Simulation summary

vdW-DF2 predicts that a zinc-on-platinum substitution (Zn_Pt) in Pt6Pd2B [No. 225] (substitution level 1/24) (remark: doubtful: it includes the strain energy of another functional's geometry) has a substitution energy of -1.0 eV. DFT (r2SCAN) predicts that a lithium-on-lead substitution (Li_Pb) (site 2 of 2) in Pb3CdTe4 [No. 65] (substitution level 1/12) has a substitution energy of -0.3 eV.